Simulation summary

crystal & space group & system & functional & remark & result \\
\hline
Ni-Ag-In compound Ni2AgIn2 & - & (0001)-oriented film, about 10 Å thick (on the ordered crystal's own axes) & HSE06 & - & DOS within ~0.2 eV of E_F 0.413 states/eV per atom \\
hexagonal SbSc2Se(11-20) surface & P-6m2, hexagonal & 3.9 Å film & PBEsol & - & surface energy γ 0.7 J/m² \\
orthorhombic barium sulfide (BaS3) & Aea2, orthorhombic & (100) surface plane, 13.7 Å film & r²SCAN+SOC & - & E_vac − E_VBM 4.5 eV \\
CCaO3-IIIb & - & neutral vacancy on the C sublattice (site 2 of 2), 40-atom cell, from the pure elements & PBEsol & doubtful: this method may have relaxed the cell to another structure than the given one & E_form 6.4 eV \\
cubic barium tin fluoride (BaSnF6) & Fm-3m, cubic & (001) surface plane, 9.1 Å film & PET-MAD-S 1.6 (machine-learned potential) & - & surface energy γ 0.2 J/m² \\
rocksalt PoSr & - & Te atom occupying a Po lattice site, 1 in 16 & r2SCAN & - & unit cell dimension a 6.848 angstrom; mean dopant–neighbour distance over the 6 closest atoms 3.391 angstrom; volumetric strain based on volume per atom -0.425 % \\
magnesium vanadium iodide (MgVI4) & - & neutral I-on-vanadium antisite in a sheet, 36-atom cell, from the pure elements & HSE06 & - & E_form 5.5 eV \\
Hf2Se3 & C2/c & (010) surface, 5.6 Å film & HSE06 & doubtful & DOS within ~0.2 eV of E_F 0.512 states/eV per atom \\
tetragonal iron cobalt germanide (Fe6CoGe) & P4/mmm, tetragonal & neutral Fe-on-Ge antisite, 32-atom cell, from the pure elements & PBEsol & - & E_form 0.4 eV \\
trigonal copper iron aluminum oxide (Cu2FeAlO4) & P-3m1, trigonal & (11-20) surface plane, 5.6 Å film & r2SCAN & - & conduction band minimum below the vacuum level 4.3 eV \\
trigonal barium tantalum rhodium oxide (BaTaRhO6) & P312, trigonal & - & r²SCAN+rVV10 & - & enthalpy of formation -2.2 eV/atom \\
monoclinic GeSSe7Sn3 & Cm, monoclinic & Sb atom occupying a Se lattice site (site 6 of 7), 1 in 21 & rVV10 & - & calculated E_gap (HOMO-LUMO) 0.000 eV \\
tetragonal Al2BeN4Si & I-42m, tetragonal & Cd atom occupying an Al lattice site, 1 in 16 & TASK & - & net spin magnetization integrated over the cell 0.995 μ_B; maximum site-projected spin moment 0.127 μ_B \\
Mn3FeSi4 & R3 & - & PBEsol & - & DOS within ~0.4 eV of E_F 0.824 states/eV per atom; degree of spin polarisation around E_F -20.67 %; maximum site-projected spin moment 0.785 μ_B \\
monoclinic Br4NbOTl & C2, monoclinic & two-dimensional crystal, 2 layers & optB88-vdW & - & harmonic mean of the directional hole effective masses 0.545 m0 \\
cubic titanium telluride (Ti3Te) & Pm-3m, cubic & (111) surface plane, 9.4 Å film & r²SCAN+SOC & - & surface energy γ 1.3 J/m² \\
monoclinic Ga4SSe3Te2 & Cm, monoclinic & - & PBEsol & - & aggregate shear-wave velocity V_S 1.874 km s⁻¹; Debye temperature Θ_D from the average sound velocity 204.8 K \\
BeAg2SnS4 & I-42m & - & HSE06 & - & calculated band gap E_g 1.5 eV \\
monoclinic La-Ru-Sn compound LaRuSn & C2/m, monoclinic & neutral vacancy on the La sublattice, 36-atom cell & r2SCAN & - & average outward relaxation of the first-neighbor shell around the defect 0.223 angstrom; displacement d_max of the most displaced host atom 0.371 angstrom \\
trigonal Lu2O2Se(11-20) surface & P-3m1, trigonal & 3.7 Å film & HSE12 & - & E_vac − E_VBM 5.8 eV \\
trigonal Co-Au-Cu-Sn compound CoAuCuSn3 & P-3m1, trigonal & - & r2SCAN & - & DOS within ~0.4 eV of E_F 0.478 states/eV per atom \\
monoclinic Ag-In compound Ag7In3(100) surface & C2/m, monoclinic & 21.9 Å film & HSE06 & - & calculated band gap E_g 0.0 eV \\
TaCo3 & P63/mmc & (0001) surface, 8.2 Å film & PBEsol & - & magnetic moment per atom 0.6 Bohr magnetons per atom \\
PdPtSn & P-62m & Zn substituting for Sn (next to 6 Pd and 3 Pt), 1 in 9 & HSE06 & doubtful: it includes the strain energy of another functional's geometry & substitutional energy 0.7 eV \\
BaIr & P63/mmc & neutral Ir vacancy (site 1 of 2), 32-atom cell, Ir-rich & r²SCAN+SOC & doubtful: it includes the strain energy of another functional's geometry & E_form 1.6 eV \\
tetragonal Ta-Mo-Fe compound Ta3Mo2Fe(101) surface & P4/mmm, tetragonal & 9.0 Å film & HSE06 & - & calculated band gap E_g 0.0 eV \\
tetragonal Sr-Ca-Zn compound SrCa5Zn4(101) surface & P4/mmm, tetragonal & 10.8 Å film & PBEsol & doubtful & DOS within ~0.2 eV of E_F 0.910 states/eV per atom \\
orthorhombic B2GaInP4 & Amm2, orthorhombic & Hf atom occupying an In lattice site, 1 in 4 & LDA & doubtful: it includes the strain energy of another functional's geometry & substitutional energy -0.5 eV \\
AlNaP2Se6 & - & neutral vacancy on the Al sublattice in a sheet, 40-atom cell & r2SCAN & - & workfunction 6.2 eV \\
monoclinic La-In compound La5In3 & C2/c, monoclinic & neutral La-on-In antisite (next to 2 In and 8 La), 32-atom cell, La-rich & HSE06 & doubtful: it includes the strain energy of another functional's geometry & E_form 0.0 eV \\
monoclinic strontium silver telluride (SrAg2Te2) & C2/c, monoclinic & (010) surface plane, 8.8 Å film & r2SCAN & - & calculated direct band gap 1.609 eV \\
CuIrS2 & R-3m & (11-20) surface, 14.3 Å film & HSE06 & - & calculated band gap E_g 1.1 eV \\